CoFSe35Sn17 [Cm, monoclinic] was studied in DFT-LDA, where its ΔHf equals -0.4 eV per atom. CoGa5U [P4/mmm, tetragonal] was studied in r²SCAN, where its ΔHf equals -0.4 eV per atom. Within HSE, cubic double perovskite strontium aluminum niobate is found to have a calculated band gap Eg of 4.5 eV. Ni10Si2U [P4/nmm, tetragonal] was studied in r²SCAN, where its D_calc equals 9.65 g cm⁻³, its energy above the lowest-energy combination of other phases equals -5 meV/atom, its cohesive energy equals 5.09 eV per atom and its DOS(EF) equals 0.66 per eV per atom. Within r²SCAN, As2NiRh3 [P-4m2, tetragonal] is found to have a D_calc of 10.31 g cm⁻³, an energy above the lowest-energy combination of other phases of 69 meV/atom, a cohesive energy of 4.86 eV per atom and a DOS(EF) of 0.45 per eV per atom. B-segregated Σ5(210) grain boundary in Cu (two solute atoms) was studied in GGA-PBE, where its grain boundary formation energy equals -0.579 J/m², its work of separation (WoS) equals 2.73 J/m², its ΔE_seg of the most weakly bound solute equals -1.42 eV and its grain boundary excess volume per unit area equals 0.564 angstrom. La3S3Sb [R3c, rhombohedral] was studied in r2SCAN+rVV10, where its cell volume per atom equals 26 Å³ per atom. Si:B ([B] = 10^17.9 cm⁻³) grown at 750 °C was studied in r2SCAN (remark: in holes, at the solubility limit), where its log10 doping limit (cm⁻³) equals 19.24. Cr3Si-type Nb3Rh was studied in GGA-PBE, where its D_calc equals 9.20 g cm⁻³, its energy above the lowest-energy combination of other phases equals -71 meV/atom, its cohesive energy equals 6.96 eV per atom and its DOS(EF) equals 0.70 per eV per atom. YPtSb (yttrium platinum antimonide) [F-43m, cubic] was studied in r²SCAN, where its lowest E_f (antisite pair) equals 5.54 eV. Within HSE, Ge3In2O18Te3 [P321, trigonal] is found to have a calculated band gap Eg of 3.6 eV. HgNaO4P [Cmcm, orthorhombic] was studied in HSE06 with spin-orbit coupling, where its calculated band gap Eg equals 3.3 eV. A (1 1 0)-oriented surface of Ca2Ir2Si [C2/c, monoclinic] was studied in r²SCAN, where its surface energy γ equals 1.3 J/m². Within r²SCAN, Mg2NdNi [Cmcm, orthorhombic] is found to have a D_calc of 4.59 g cm⁻³, an energy above the lowest-energy combination of other phases of 35 meV/atom and a DOS(EF) of 0.55 per eV per atom. HgO2Zn [P4_2/mmc, tetragonal] was studied in r2SCAN+rVV10, where its magnetic moment per atom equals 0.0 Bohr magnetons per atom. Within HSE, GeKLaSe4 [P2_1, monoclinic] is found to have a calculated Eg (direct) of 2.59 eV.